When SrPrInO4 (P212121) is calculated with HSE (remark: 4f moments left out), the magnetic moment is 0.00 μB per atom.
We ran r2SCAN+rVV10 on Hg2In2S (R-3m) and found that its magnetic moment is 0.00 μB per atom.
When Cu2TcI6 (R-3) is calculated with r2SCAN+rVV10, the magnetic moment is 0.00 μB per atom.
We ran r²SCAN on AcSn5 (P6/mmm) and found that its magnetic moment is 0.00 μB per atom.
We ran r²SCAN on Sr32NbV7N32 (P1) and found that its magnetic moment is 0.00 μB per atom.
When SrRhGa4Ge2 (P4/mmm) is calculated with r²SCAN, the magnetic moment is 0.00 μB per atom.
We ran r2SCAN+rVV10 on CsSnSbTe3 (P3m1) and found that its magnetic moment is 0.00 μB per atom.
When AgCuVO4 (Pnma) is calculated with r2SCAN+U, the magnetic moment is 0.00 μB per atom.
We ran r²SCAN on Y2SiS (Cmcm) and found that its magnetic moment is 0.00 μB per atom.
When Ca23NiHf4O32 (Cmmm) is calculated with r²SCAN (remark: the magnetic order is undecided), the magnetic moment is 0.03 μB per atom.
When Nd5Bi3 (P63/mcm) is calculated with r2SCAN+rVV10 (remark: 4f moments left out), the magnetic moment is 0.00 μB per atom.
When BaY2NiO5 (Immm) is calculated with r2SCAN+U+rVV10, the magnetic moment is 0.00 μB per atom.
When Sr23ZnNi24O72 (Cm) is calculated with r2SCAN+U, the magnetic moment is 0.00 μB per atom.
When Al3TiN4 (Pm-3m) is calculated with GGA-PBEsol, the magnetic moment is 0.00 μB per atom.
When PrPt3B (P4mm) is calculated with r²SCAN (remark: 4f moments left out), the magnetic moment is 0.00 μB per atom.
When SrGa5 (P6/mmm) is calculated with r2SCAN+rVV10, the magnetic moment is 0.00 μB per atom.
We ran r²SCAN on Au6Hg5 (P63/mcm) and found that its magnetic moment is 0.00 μB per atom.
We ran r²SCAN on Pd2Cu5 (C2/c) and found that its magnetic moment is 0.00 μB per atom.
When TiTa2Se4 (C2/m) is calculated with r²SCAN (remark: the magnetic order is undecided), the magnetic moment is 0.19 μB per atom.
When Y2CuSb4 (P-4m2) is calculated with r2SCAN+rVV10, the magnetic moment is 0.00 μB per atom.
We ran r2SCAN+rVV10 on TaNb2W2 (Cmcm) and found that its magnetic moment is 0.00 μB per atom.
When Y2ZnS4 (Pnma) is calculated with r²SCAN, the magnetic moment is 0.00 μB per atom.
When Bi11NiF36 (C2) is calculated with GGA-PBEsol, the magnetic moment is 0.00 μB per atom.
When LiRhTe2 (P-3m1) is calculated with r2SCAN+rVV10, the magnetic moment is 0.00 μB per atom.
We ran r²SCAN on Sc12ZrAl3 (P-6m2) (remark: the magnetic order is undecided) and found that its magnetic moment is 0.00 μB per atom.
When Pd2B (Pnnm) is calculated with r²SCAN, the magnetic moment is 0.00 μB per atom.
When YAG (Y3Al5O12) is calculated with r²SCAN, the magnetic moment is 0.00 μB per atom.
When ordered Sn0.25Ge0.75 (P-4m2) is calculated with GGA-PBEsol, the magnetic moment is 0.00 μB per atom.
We ran r2SCAN+rVV10 on Gd2Os (P21/m) and found that its magnetic moment is 4.85 μB per atom.
When BaCa2Pt (Cmcm) is calculated with r2SCAN+rVV10, the magnetic moment is 0.00 μB per atom.
When Ca3Sc4O9 (R3) is calculated with r²SCAN, the magnetic moment is 0.00 μB per atom.
When HT-TiPtGe is calculated with r²SCAN, the magnetic moment is 0.00 μB per atom.